DFT results

derived from HSE06, and from the study of self-trapping (r2SCAN, with the carrier's self-interaction removed), with any spin-orbit correction gives ZnBeO2 [I-42d] a calculated band gap, with any spin-orbit shift, less the depth of the self-trapped hole's level of 3.67 eV.

hybrid DFT (HSE06) gives NaAlTe2 [I4/mcm] a calculated least direct gap of 2.06 eV and a calculated band gap with spin-orbit coupling of 1.97 eV.